Calculated properties

Compound & Space group & Case & Theory & Remark & Result \\
\hline
LaPtBN & P4/nmm, #129 & Zr-on-La substitution, 1/8 substitution & HSE06 & - & substitution energy 1.2 eV \\
stannite Cu₂ZnGeSe₄ & I4̄2m, #121 & Fe-on-Zn substitution, 1/4 substitution & PBEsol & doubtful: the moment doesn't fit the electron count, so bands are partly filled on this k-mesh & net spin moment of the cell 3.849 μB; largest spin moment on one atom 2.910 μB \\
ZnGaBi & F4̄3m, #216 & - & r2SCAN & - & longitudinal speed of sound in a polycrystal 3.199 km/s; transverse speed of sound in a polycrystal 1.673 km/s; elastic Debye temperature 192.9 K \\
GaAlNP & Pmc21 & (110) surface, 12.1 Å film & HISS & - & ionization potential 6.0 eV \\
Al₂SnSe & I4̄2d, #122 & - & r2SCAN & doubtful & hole mass (harmonic mean over directions) 0.493 m_e \\
La2Rh2In & Cmce & - & PBEsol & - & density of states within about 0.4 eV of the Fermi level 0.760 states/eV per atom \\
YZrP₂ & R3̄m, #166 & (101̄0) facet, slab thickness = 11.0 Å & SOGGA & doubtful: it includes the strain energy of another functional's geometry & surface energy 2.1 J/m² \\
Ta5Si3N & P63/mcm & neutral Si vacancy, 36-atom cell, from the pure elements & PBEsol & - & formation energy 3.0 eV \\
Hf₂Ti₂SnS₁₀ & - & Cl-on-S substitution (next to 1 Sn and 2 Ti) in a sheet, 1/30 substitution & PET-MAD-S 1.6 (machine-learned potential) & - & substitution energy -1.3 eV \\
La₂Ni₃PtSi₄ & P4̄m2, #115 & - & HSE06 & - & density of states within about 0.4 eV of the Fermi level 0.418 states/eV per atom \\
TiP2O6F2 & P-3 & sheet, 2 layers & HSE06+D3 & - & calculated smallest direct gap 4.893 eV \\
Mg₅La₄Y & P4/mmm, #123 & (110) facet, slab thickness = 11.0 Å & r2SCAN & - & work function 3.1 eV \\
GeGa2Te4 & I-4 & - & MS1 & doubtful & mean electron effective mass 0.43 electron masses \\
LaCuO₃ & P2₁/c, #14 & (001) facet, slab thickness = 12.5 Å & SevenNet-0 (machine-learned potential) & - & surface energy 0.7 J/m² \\
LaSc₅Zn₄ & P4/mmm, #123 & - & r2SCAN & - & lattice constant a 3.349 Å; lattice constant c 18.63 Å; density 4.968 g/cm³; mean distance to the nearest neighbour 2.926 Å; shortest distance between two atoms 2.868 Å \\
V2WMoS8 & P3m1 & - & optB88-vdW & - & density of states within about 0.4 eV of the Fermi level 0.261 states/eV per atom; spin polarisation near the Fermi level -26.49 %; largest spin moment on one atom 0.784 μB \\